First-principles data

According to r²SCAN, Ag2 Al6 As1 P3 S4 [P2/m, #10] has a modulus of rigidity of 25 GPa and an E of 67 GPa.